First-principles data

N diffusion along the symmetrical [1-10] tilt boundary (Σ = 3, (111) boundary plane) in face-centred cubic Ir; r2SCAN meta-GGA (remark: this method missed its lab check); ΔE_seg (reference: most stable solute site in bulk Ir, negative = segregation favored): -0.08 eV